{"formula": "ferroelectric LiTaO3", "sg": "R3c", "case": "Er on Ta's site", "xc": "DFT-HSE06", "distance from the Er atom to its nearest neighbour, O (charge +4) [Å]": 2.05, "displacement of the Er atom from the lattice site (charge +4) [Å]": 0.18, "distance from the Er atom to its nearest neighbour, O (charge +3) [Å]": 2.08, "displacement of the Er atom from the lattice site (charge +3) [Å]": 0.14, "distance from the Er atom to its nearest neighbour, O (charge +2) [Å]": 2.09, "displacement of the Er atom from the lattice site (charge +2) [Å]": 0.11}